Simulation summary

Substitutional Si on the S site in CuAu-ordered copper indium sulfide (P-4m2, No. 115) (1/16 substitution) was studied in DFT (LDA), where its calculated gap between the highest occupied and lowest unoccupied levels equals 0.000 eV.
Within HISS, a freestanding sheet of Pd5SnSe2 is found to have a calculated gap between the highest occupied and lowest unoccupied levels of 0.000 eV.
Substitutional Rh on the Cu site in stannite Cu2HgSnSe4 (I-42m, No. 121) (1/8 substitution) was studied in DFT (PBEsol) (remark: doubtful: the moment doesn't fit the electron count, so bands are partly filled on this k-mesh), where its calculated gap between the highest occupied and lowest unoccupied levels equals 0.000 eV.
A neutral N vacancy (next to 6 Sc) in Sc3In2GaN6 (P-3m1, No. 164) (periodic cell with 36 atoms) was studied in hybrid DFT (HSE06), where its calculated gap between the highest occupied and lowest unoccupied levels equals 0.000 eV.